DFT results

According to DD-PBE0, an O vacancy in amorphous In-Zn oxide (In:Zn = 5:1) (174-atom sample no. 2, Fermi level at the conduction band minimum, against ½O2) (remark: a learned potential made the glass; not checked against measurements) has a lowest formation energy plus long-range migration barrier (charge +2) of 2.69 eV.
According to HSE06 (relaxed in HSE06), interstitial hydrogen in amorphous In₂O₃ (N = 180 atoms, sample 7, EF − E_CBM = 0, with respect to ½H₂) (remark: a learned potential made the glass; the activation energy is too high, to judge by measurements) has a lowest formation energy plus long-range migration barrier (charge +1) of -0.23 eV.
At the HISS level, interstitial H in amorphous Ga-Zn-O with an Ga/Zn atomic ratio of 1/2 (N = 156 atoms, sample 3, EF − E_CBM = 0, with respect to ½H₂) (remark: a learned potential made the glass; the activation energy is too high, to judge by measurements) shows a lowest formation energy plus long-range migration barrier (charge +1) of 1.08 eV.
According to r2SCAN meta-GGA, interstitial hydrogen in amorphous InGaZnO₄ (N = 168 atoms, sample 2, EF − E_CBM = 0, with respect to ½H₂) (remark: a learned potential made the glass; the activation energy is too high, to judge by measurements) has a lowest formation energy plus long-range migration barrier (charge +1) of 0.01 eV.